First-principles data

According to RPBE//rev-vdW-DF2, the reaction SiN(C(CH3)(NCH3))(CH3)* → Me-amd* + Si* on Si-terminated MnP-type RhSi(011) (axes b < a < c) (Me-amd: N,N'-dimethylacetamidinate) (remark: not checked against measurements) has a reaction energy (each species adsorbed separately) of 0.19 eV.
At the HSE06-D3(BJ)//r2SCAN+rVV10 with a CCSD(T) cluster correction level, the reaction SiHCl(g) → SiHCl* (addition to dangling bonds; the Si atom bridges the two sites) at two bonded surface atoms (bare Ge and bare Ge) on Si(110) surface with its remaining dangling bonds terminated by H (1.25 nm² supercell) (remark: not checked against measurements) shows a reaction energy (from the separated reactants to the product) of -2.43 eV.
At the rev-vdW-DF2//r2SCAN+rVV10 level, the etch step *TiCl + HCl(g) → *TiCl-Cl + H (on 1 O) (HCl splitting its H-Cl bond) on chlorine-covered rutile TiO2(110) with 2.6 on-top and 2.6 bridge-site Cl atoms per nm² (1.15 nm² supercell) (remark: not checked against measurements; includes the strain of a crowded layer; other bonds change too; sensitive to the slab's thickness; the product isn't quite the equation's) shows a reaction energy (from the separated reactants to the product) of -0.90 eV.
According to r2SCAN+rVV10//rev-vdW-DF2, the reaction Ru(cod)(CO)3* → Ru(cyclo[CCH2CH2CHCHCH2CH2CH])(CO)3* + H* on Ru(0001) (cod: 1,5-cyclooctadiene) (remark: this method puts whole depositions too far uphill; a ligand is bound by another atom than usual) has a reaction energy (each species adsorbed separately) of -0.44 eV.
At the optB88-vdW//rev-vdW-DF2 level, CHCCCH(a) → CHCCC(a) + H(a) on the Mo(321) facet (remark: not checked against measurements) shows a reaction energy (each species adsorbed separately) of -0.27 eV.
At the RPBE//rev-vdW-DF2 level, the reaction Al(C2H5)* → Al* + C2H5* on Al-terminated Al3Ta(110) (remark: this method puts whole depositions too far uphill) shows a reaction energy (each species adsorbed separately) of -0.07 eV.
According to HSE06-D3(BJ)//r2SCAN+rVV10, the reaction SiMe2(nBu)(NMe2) → SiC8H21N(H)* (in which the surface's O-H bond parts, with what it took from the surface in brackets; SiMe2(nBu)(NMe2) = butyl(dimethylamino)dimethylsilane) on a-SiO2 (4.1 OH/nm²) (surface cell area 1.45 nm²) (remark: not checked against measurements; one patch of a glass that a learned potential made; the slab has a lower form) has a reaction energy (from the separated reactants to the adsorbed products) of -1.61 eV.
At the r2SCAN+rVV10 level, the reaction Ge-S + H2O → Ge-OH + H-S of one molecule with one Ge-S bond in vitreous GeS2 (at one 2.14 Å bond selected for low transition-state and product energies, attacked Ge coordinated by 3 S, leaving S by 2 Ge, Ge–S–Ge angle 100°) (remark: this method missed its lab check on reaction energies; a learned potential made the glass; the attacked bond doesn't fully break) shows a reaction energy (from the free gas and the empty glass, negative if favourable) of -0.82 eV.